{"compound": "bare Pnma-NiSi(010) (shortest cell edge along b)", "system": "C atom (bonded to 3 H and C; one of 3 alike) of intact adsorbed GaEt3, coverage 0.89 per nm²", "method": "RPBE ΔSCF on r2SCAN+rVV10 geometries", "remark": "not checked against measurements; the thin slab distorts; the surface is metastable, as it has a lower form; partly dissociated, with a bond stretched by over 18%; at best metastable, as a reacted form is lower", "C 1s binding energy shift relative to C bonded to 3 H and C in gas-phase triethylgallium, after adding the work function of the adsorbate-free surface [eV]": -1.57}
{"compound": "fluorinated (-111) facet of m-HfO2 (θ_F = 18.3 nm⁻²)", "system": "C atom (in CH3Al; bonded to 3 H and Al) of reacted AlMe3 (split into CH3Al (on F) and C2H6 (with no bond to the surface)), coverage 0.76 per nm²", "method": "PBEsol ΔSCF on r2SCAN+rVV10 geometries", "remark": "not checked against measurements; the surface is metastable, as it has a lower form; other products may be lower", "chemical shift of the carbon 1s binding energy relative to carbon bound to 3 H and Al in vapour-phase trimethylaluminium [eV]": 1.34}
{"compound": "bare Ge(100), with buckled dimers (p(2×2))", "system": "C atom (bonded to H, N and C; one of 2 alike) of intact adsorbed pyridine, coverage 0.78 per nm²", "method": "PBEsol ΔSCF on r2SCAN+rVV10 geometries", "remark": "not checked against measurements; less sure, as electrons probably drifted into a level that the hole pulls down", "core-level C 1s binding-energy shift (relative to C bonded to H, N and C in gaseous pyridine) [eV]": -0.89}
{"compound": "clean (110) surface of molybdenum", "system": "C atom (bonded to 2 H and 2 C; one of 2 alike) of intact adsorbed (benzene)(1,3-cyclohexadiene)ruthenium, coverage 0.89 per nm²", "method": "PBEsol ΔSCF on r2SCAN+rVV10 geometries", "remark": "not checked against measurements; partly dissociated, with a bond stretched by over 18%; the hole is probably overscreened in this small cell; a charge-transfer final state, so the main line may lie higher", "core-level C 1s binding-energy shift (relative to C bonded to 2 H and 2 C in gaseous Ru(C6H6)(chd), after adding the adsorbate-free surface's work function) [eV]": 0.40}
{"compound": "hydroxylated monoclinic ZrO2(-111), with 4.5 bridging OH per nm²", "system": "C atom (in C6H18N3O3Zr; bonded to 2 H, N and O) of the adsorbed product of the step O-Zr(NMe2)3* + O3 → O-Zr(NMe2)2(NMeCH2-OOOH)* (earlier: Zr(NMe2)4 binds at O-H and loses NMe2 as HNMe2), coverage 0.75 per nm²", "method": "PBEsol ΔSCF on r2SCAN+rVV10 geometries", "remark": "not checked against measurements; the product may have lower forms", "C 1s BE shift vs. C bonded to 3 H and N in TDMAZ vapor [eV]": 0.72}
{"compound": "4H-SiC with SiO2 films on its polar faces", "system": "added C atom (bonded to 4 C at 1.66 to 1.67 Å; 6.4 Å into the 4H-SiC from the interface at the C face (000-1) of 4H-SiC) at C on Si's site (charge 0; 6.4 Å into the 4H-SiC from the interface at the C face (000-1) of 4H-SiC) in a stack", "method": "HSE06 ΔSCF", "remark": "atoms' shifts narrowly missed their lab check; one small model of the interface", "C 1s core-level shift relative to the mean binding energy inside defect-free 4H-SiC [eV]": 3.45}
{"compound": "clean RuAl(110)", "system": "C atom (in C2H6N; bonded to 3 H and N, and to Ru of the surface) of reacted Sn(NMe2)4 (split into C6H18N3Sn (on Al and Ru) and C2H6N (on Al and Ru)), coverage 1.00 per nm²", "method": "r2SCAN ΔSCF on r2SCAN+rVV10 geometries", "remark": "not checked against measurements; other products may be lower", "C 1s core-level shift (CLS) from C bonded to 3 H and one N in the isolated Sn(NMe2)4 molecule, aligned to the vacuum level by adding the adsorbate-free slab's work function [eV]": -0.91, "initial-state C 1s binding-energy shift vs. C bound to 3 H and N in Sn(NMe2)4(g), with the adsorbate-free surface's work function added [eV]": 1.79, "final-state (screening) part of the C 1s shift (relative to C bonded to 3 H and N in gaseous Sn(NMe2)4, after adding the adsorbate-free surface's work function) [eV]": -2.70}
{"compound": "bare Ir(111)", "system": "C atom (bonded to O and Mo; one of 3 alike) of intact adsorbed Mo(CO)6, coverage 0.98 per nm²", "method": "PBEsol ΔSCF on r2SCAN+rVV10 geometries", "remark": "not checked against measurements; at best metastable, as a reacted form is lower", "C 1s core-level shift (work function of the adsorbate-free surface added) with respect to C bound to O and Mo in gaseous molybdenum hexacarbonyl [eV]": -2.08}
{"compound": "a-SiO2 with OH coverage of 4.1 nm⁻²", "system": "C atom (in C2H5Ga; bonded to 3 H and C) of the adsorbed product of the step O-H* + O-GaEt2* → (O)2GaEt* + C2H6 (earlier: GaEt3 binds at O-H and loses Et as C2H6), coverage 0.69 per nm²", "method": "HSE06 ΔSCF on r2SCAN+rVV10 geometries", "remark": "not checked against measurements; one small patch, and a learned potential made the glass; the surface is metastable, as it has a lower form; the product may have lower forms", "ΔEB(C 1s) relative to C bound to 3 H and C in the free Ga(C2H5)3 molecule [eV]": 0.19}
{"compound": "clean (110) surface of tungsten", "system": "C atom (in CH3Ga; bonded to 3 H and Ga) of reacted GaMe3 (split into CH3Ga (on W) and 2 × CH3 (on W)), coverage 0.88 per nm²", "method": "r2SCAN ΔSCF on r2SCAN+rVV10 geometries", "remark": "not checked against measurements; other products may be lower", "chemical shift ΔEb of the C 1s core level, vacuum-referenced by adding the adsorbate-free surface's work function, relative to C bound to 3 H and Ga in an isolated Ga(CH3)3 molecule [eV]": -1.08, "initial-state part of the C 1s shift (relative to C bonded to 3 H and Ga in gaseous GaMe3, after adding the adsorbate-free surface's work function) [eV]": 1.14, "final-state (screening) part of the C 1s shift (relative to C bonded to 3 H and Ga in gaseous GaMe3, after adding the adsorbate-free surface's work function) [eV]": -2.22}
{"compound": "Ru(0001) with 1 ML of H in fcc sites", "system": "C atom (in C7H20NSi, which has no bond to the surface; bonded to 3 H and Si; C-Si 1.87 Å) of reacted SiMe3(NEt2) (turned into C7H20NSi (with H from the slab, with no bond to the surface)), coverage 0.99 per nm²", "method": "PBEsol ΔSCF on r2SCAN+rVV10 geometries", "remark": "not checked against measurements; other products may be lower; a charge-transfer final state, so the main line may lie higher", "core-level C 1s binding-energy shift (relative to C bonded to 3 H and Si in gaseous SiMe3(NEt2), after adding the adsorbate-free surface's work function) [eV]": 1.60}
{"compound": "Al2O3(0001) (α phase, clean surface)", "system": "C atom (bonded to 3 H and C) of intact adsorbed EtOH, coverage 0.73 per nm²", "method": "PBEsol ΔSCF on r2SCAN+rVV10 geometries", "remark": "not checked against measurements", "core-level C 1s binding-energy shift (relative to C bonded to 3 H and C in gaseous EtOH) [eV]": -0.27}